Computed values

Formula & Functional & Excess volume per area [Å] \\
\hline
asymmetric 52.2° grain boundary (3 -4 0)/(2 -11 10) (Σ75) in fcc Al & r2SCAN meta-GGA & 0.41 \\